Calculated properties

When a F–Si defect pair (F_O–Si_Hf) in monoclinic HfO2 (lowest-energy configuration for each charge state) is calculated with DD-r2SCAN (remark: the supercell may bias an open shell's anisotropy; not checked against measurements), the rate of change of formation energy with (001) in-plane biaxial tensile strain at charge 0 is 32 meV/% and the dE_f/dε (uniaxial stress ∥ [100], tensile ε > 0, q = 0) is -18 meV/%.

When Mo(CO)6 adsorbed on a full inhibitor layer of hexafluoroacetylacetone (enol) (bound by Hhfac → C5HO2F6* + ½ H2; 2.0 per nm²) on bare W(110) (1.48 nm² cell, gas at 10 Pa) is calculated with transition-state theory on r2SCAN+rVV10 (remark: not checked against measurements; with estimated vibrations), the log10 of the equilibrium site occupancy (fraction of sites) by the intact molecule at 250 °C, neglecting reactions is -7.5.

We ran rev-vdW-DF2 on Ta(CH2)(CH3)2Cl2 adsorbate on TaSi2(10-12), Si-terminated and found that its minimum adsorbate–surface Ta–Si distance is 2.78 angstrom, its shortest Ta-Ta bond length at the adsorbate/surface interface is 3.10 angstrom, its minimum adsorbate–surface C–Si distance is 1.87 angstrom, its minimum adsorbate–surface C–Ta distance is 2.47 angstrom, its minimum adsorbate–surface H–Ta distance is 2.04 angstrom and its minimum adsorbate–surface Cl–Si distance is 2.21 angstrom.

When one Re atom on free-standing monolayer 1H-WS2 with one W vacancy (where it lands) is calculated with r2SCAN+rVV10 (remark: this method missed its lab check), the perpendicular distance from the mid-plane of the sheet is 0.00 angstrom.